DFT results

- CuIr₃Ni₂ (space group P3m1): PET-OMat-S (machine-learned potential) lowest Γ-point phonon frequency excluding acoustic modes (imaginary reported as negative) 45.80 cm^-1
- gamma-InSe (space group R3m), [112̄0] axis strained by +2.25%, remaining dimensions unchanged: PBE+D3(BJ) strain energy 2.843 meV/atom, tension-positive uniaxial stress 1.353 GPa
- Sc3TiN4 (space group Pm-3m), +3% uniaxial strain along [111]: DFT-PBEsol (remark: doubtful) DOS within ~0.2 eV of EF 0.164 states/eV per atom
- InAl₄P₅ (space group R3m), ε_[0001] = -2%, uniaxial: SevenNet-l3i5 (machine-learned potential) strain energy 3.745 meV/atom, tension-positive uniaxial stress -2.726 GPa
- MoWGe₂ (space group P2₁): DFT (LDA) volume 14.9 A^3/atom
- cubic LaAlO₃ (space group Pm3̄m), (001) biaxial strain, ε∥ = +2.25%, ε⊥ = 0: BLYP+D4 (remark: without LO-TO splitting) ω_max(Γ) 643 cm^-1
- WMoSe₂Te₂ (space group P3m1), under biaxial strain of +2.25% in the (0001) plane: DFT (LDA) calculated Eg 0.54 eV
- Ge₃Si₂ (space group R3m): DFT-PBE hole effective mass (harmonic mean over directions) 0.088 m_e